{"formula": "LaRuBN", "sg": "P4/nmm, #129", "xc": "r2SCAN+rVV10", "E_f [eV per atom]": -1.1}
{"formula": "ScAg2Al3", "sg": "P6/mmm, #191", "xc": "r2SCAN", "crystallographic density D_x [g/cm3]": 5.302, "mean distance to the closest neighbouring atom [Å]": 2.727, "a [Å]": 5.348, "length of lattice vector c [Å]": 4.320, "⟨d⟩ from the Ag site to its 6 NNs [Å]": 2.655}